DFT results

crystal, system, theory, electronic density of states near the Fermi level (within about 0.2 eV) [states/eV per atom], average v_F [10⁵ m/s]
AuCd-type PtMo, "+3% biaxial strain in the (001) plane, other dimensions held", r2SCAN+rVV10, 0.756, 3.587